Simulation summary

Task: estimate the HSE06 hybrid DFT result for RbCoSbCl6 (P312).
Answer: calculated smallest direct gap 3.47 eV and calculated SOC-corrected band gap 3.45 eV